| Compound | Symmetry | System | Method | Remark | Result | lab value |
|---|---|---|---|---|---|---|
| fcc Fe | Fm-3m | Au substituting for Fe, 1 in 27 | AM05 | - | density of states within about 0.4 eV of the Fermi level 1.210 states/eV per atom; spin polarisation near the Fermi level -59.64 %; net spin moment of the cell 68.64 μB; largest spin moment on one atom 2.642 μB | - |
| Na₃Mn₂SbO₆ | C2/m | lead-for-manganese substitution (Pb_Mn), sublattice concentration 1/6 | DFT (PBEsol) | - | substitution energy 1.67 eV | - |
| BaAu₂SiSe₄ | I222 | tin-for-silicon substitution (Sn_Si), sublattice concentration 1/4 | hybrid DFT (HSE06) | - | substitution energy 0.40 eV | - |
| Mn₃Ga₄ | R3̄m | - | DFT (PBEsol) | - | density of states within about 0.4 eV of the Fermi level 0.600 states/eV per atom; spin polarisation near the Fermi level -43.79 %; largest spin moment on one atom 2.501 μB | - |
| ZrPd₂O₆ | P3̄1m | (112̄0) facet, film 5.1 angstroms in thickness | HISS | - | theoretical band gap 2.76 eV | - |
| Pd₄Au₃Sn₂ | C2/m | (010) facet, film 4.1 angstroms in thickness | HISS | doubtful | density of states within about 0.2 eV of the Fermi level 0.343 states/eV per atom | - |
| HfNbWC₃ | P3m1 | titanium-for-hafnium substitution (Ti_Hf), sublattice concentration 1/4 | DFT (LDA) | doubtful: the cells may differ in a second way, such as a distortion that only some of them made, so their differences needn't come from the stated change | substitution energy -0.06 eV | - |
| Bi₄Ge₃O₁₂ (bismuth orthogermanate) | I4̄3d | ruthenium-for-bismuth substitution (Ru_Bi), sublattice concentration 1/8 | hybrid DFT (HSE06) | - | theoretical widest gap near the Fermi level 2.561 eV; theoretical gap between filled and empty levels 2.561 eV; net spin moment of the cell 1 μB; largest spin moment on one atom 0.867 μB | undoped Bi4Ge3O12 (eulytite, I-43d): band gap = 4.1 eV (298 K, approximate value) |
| ScAuIn | P6₃/mmc | (101̄0) facet, film 4.1 angstroms in thickness | PET-MAD-S 1.6 (machine-learned potential) | - | surface energy 1.39 J/m² | - |
| RhIn₂ | P6̄2m | (101̄0) facet, film 12.8 angstroms in thickness | N12 | - | density of states within about 0.2 eV of the Fermi level 0.502 states/eV per atom | - |
| MnFe2Si | Fm-3m | Mg substituting for Si, 1 in 8 | DFT (PBEsol) | - | density of states within about 0.4 eV of the Fermi level 0.795 states/eV per atom; spin polarisation near the Fermi level 80.96 %; net spin moment of the cell 22 μB; largest spin moment on one atom 2.454 μB | - |
| VMoN₂ | P6̄m2 | (112̄0) facet, film 7.0 angstroms in thickness | PBEsol+DMFT | - | largest lasting moment of a d shell in the paramagnet 0.487 μB; largest instantaneous moment of a d shell 1.799 μB; mass enhancement of the quasiparticles 1.333 | - |